Simulation summary

PBE predicts that Zn4SnSiO8 (space group F-43m) (remark: without LO-TO splitting) has a maximum zone-center phonon frequency (no LO-TO splitting) of 722 cm-1.
SevenNet-0 (machine-learned potential) gives WMoO6 (space group P4mm) (remark: without LO-TO splitting) a maximum zone-center phonon frequency (no LO-TO splitting) of 924 cm-1.
PBEsol gives SnSiGe2 (space group P-4m2) ([001] axis strained by +3.6%, remaining dimensions unchanged) (remark: without LO-TO splitting) a maximum zone-center phonon frequency (no LO-TO splitting) of 345 cm-1.
PBE gives cubic diamond (C) (remark: without LO-TO splitting) a maximum zone-center phonon frequency (no LO-TO splitting) of 1308 cm-1. As measured, C (Fd-3m) has a highest zone-centre phonon of 1332 cm⁻¹ (diamond, single crystal, T2g, Raman).